We ran r²SCAN+rVV10 on Fm-3m Pt (100)/P2_1/c HfO2 (111), fit 2 and found that its shortest distance across is 2.05 Å and its interface dipole is 0.800 eV. We ran r²SCAN+rVV10 on P4_2/mnm GeO2 (100)/C2/m Zn2V2O7 (110) and found that its work of separation is 0.965 J/m², its shortest distance across is 1.81 Å and its interface dipole is 0.328 eV. We ran r²SCAN+rVV10 with HSE06 band edges on an Im-3m Fe (100)/R-3m CuAlO2 (01-12) Schottky contact (remark: this method failed a lab check: a barrier's change between two metals on one substrate) and found that its electron barrier is 1.03 eV and its hole barrier is 2.47 eV. When P4_2/mnm TiO2 (101) grown on C2/m ZnV2O6 (001) is calculated with r²SCAN+rVV10 with HSE06 band edges, the valence offset (film less substrate) is 1.12 eV and the conduction offset (film less substrate) is 0.915 eV. When R-3c Al2O3 (01-12) grown on C2/c ZnSiO3 (110) is calculated with r²SCAN+rVV10 with HSE06 band edges, the valence offset (film less substrate) is 1.20 eV and the conduction offset (film less substrate) is 3.84 eV. We ran r²SCAN+rVV10 on Pm-3m HoRh (111)/Fm-3m Rb2O (111) (remark: this method failed a lab check: work of separation) and found that its work of separation is 1.47 J/m². When Ni(001) on MgWO4(010) (wolframite structure) is calculated with r²SCAN+rVV10 (remark: this method failed a lab check: a work of adhesion's change between two substrates), the work of separation is 1.01 J/m², the work of adhesion (at most twice the metal's surface energy) is 1.01 J/m² and the contact angle is 131 degrees. When orthorhombic Al2Si8C9O [#26] is calculated with r²SCAN+rVV10, the energy of formation is -0.53 eV per atom. When F-43m CdS (111)A/R-3m RbHoSe2 (0001) is calculated with r²SCAN+rVV10, the work of separation is 0.494 J/m², the shortest distance across is 2.96 Å and the interface dipole is 3.55 eV. We ran a learned potential, on a structure that the potential relaxed and DFT didn't on Ti2PtBe [Fm-3m] and found that its volume by a learned potential, on a structure that it relaxed and DFT didn't is 14.54 Å³ per atom, its formation energy by a learned potential, on a structure that it relaxed and DFT didn't is -0.377 eV per atom and its energy above rivals by a learned potential, on a structure that it relaxed and DFT didn't is 270 meV per atom. We ran r²SCAN+rVV10 with HSE06 band edges on Fm-3m MnO (100) grown on P4_2/mnm TiO2 (110) and found that its valence offset (film less substrate) is 1.43 eV and its conduction offset (film less substrate) is 1.06 eV. We ran HSE06 + spin-orbit coupling on an InAs/In0.25Al0.75As0.75Sb0.25 heterostructure grown on InAs0.625P0.375(001) and found that its electron barrier from the first layer into the second is 1.02 eV, its hole barrier from the first layer into the second is 0.0523 eV, its calculated first layer's gap is 0.312 eV and its calculated second layer's gap is 1.38 eV. We ran r²SCAN+rVV10 with HSE06 band edges on I-4 InPS4 (100) grown on P4_2/mnm SnO2 (101) and found that its valence offset (film less substrate) is 1.29 eV and its conduction offset (film less substrate) is 1.90 eV. When the W (110)/Ga2O3 (100) (β-gallia type) interface is calculated with r²SCAN+rVV10 with HSE06 band edges, the electron barrier is 0.718 eV. As measured, W on Ga2O3 (β) has a Schottky barrier for electrons of 0.97 eV (single crystal, (-201) face, 298 K, W/Au contact, thermionic emission assumed). We ran HSE06 + spin-orbit coupling on an In0.9375Ga0.0625As/In0.3125Al0.6875As0.375Sb0.625 heterostructure grown on InP(001) and found that its electron barrier from the first layer into the second is 1.16 eV, its calculated first layer's gap is 0.346 eV and its calculated second layer's gap is 1.17 eV. We ran DFT-r2SCAN on orthorhombic CsY3ThNi3C9 [#31] and found that its net moment is 0.00 μB per atom.